Formula  Space group  Method  Square root of the a-axis mean-square displacement of Se at 298 K [Å]  √⟨u_b²⟩ of Se at 298 K [Å]  rms displacement of Se along c at 298 K [Å]
AgAuSe  P21  r2SCAN+rVV10  0.135  0.128  0.139